Simulation summary

Task: estimate the HSE03 result for silver tantalate (AgTaO3) (R-3c).
Answer: calculated VBM–CBM gap 3.1 eV

Task: estimate the GLLB-SC result for CdZn3Te4 (Cm) (at 12 GPa).
Answer: calculated VBM–CBM gap 1.3 eV

Task: estimate the PBE+D3(BJ) result for PtSnS2Se2 (P3m1).
Answer: calculated VBM–CBM gap 0.2 eV

Q: What does SCAN give for W3Ta3N4 (P4mm) (ε_[110] = +1%, uniaxial)?
A: The calculated VBM–CBM gap is 0.0 eV.

Q: What does DFT-PBE give for Sn2SbNbO6 (Amm2)?
A: The calculated VBM–CBM gap is 1.2 eV.

Q: What does PBE0@PBE give for Ta3SeI7 (P63mc) (at a pressure of 8 GPa)?
A: The calculated VBM–CBM gap is 1.8 eV.

Q: What does DFT-r2SCAN give for CsSrBr3 (P1) (at 2 GPa)?
A: The calculated VBM–CBM gap is 4.9 eV.

Q: What does PBE0@PBE give for Pb2TeSeO6 (Pm) (ε_[010] = -1%, uniaxial)?
A: The calculated VBM–CBM gap is 4.3 eV.

Q: What does HSE06@PBE give for Al3GaIn2N6 (Cm) (ε_[100] = +2.4%, uniaxial)?
A: The calculated VBM–CBM gap is 2.6 eV.

Task: estimate the r2SCAN+rVV10 result for HgCdAsCl (P3m1).
Answer: calculated VBM–CBM gap 0.0 eV

Task: estimate the DFT (LDA) result for InScGa2O6 (R3) ((0001) biaxial strain, ε = -1%).
Answer: calculated VBM–CBM gap 2.8 eV

Task: estimate the DFT (LDA) result for Ti2BaSb2S (P4/mmm) (ε_[001] = +1.6%, uniaxial).
Answer: calculated VBM–CBM gap 0.0 eV